DFT results

CH₂C(C)C(CH₂)O* → CH₂CO* + CH₂CC* on Ru(101̄1) was studied in RPBE//rev-vdW-DF2 (remark: not checked against measurements), where its reaction energy E_rxn, non-interacting separate adsorbates equals -0.37 eV.

Within r2SCAN+rVV10//rev-vdW-DF2, the reaction CH3CCH* → CH2CCH* + H* on Mo(110) (remark: not checked against measurements) is found to have a reaction energy E_rxn, non-interacting separate adsorbates of 0.10 eV.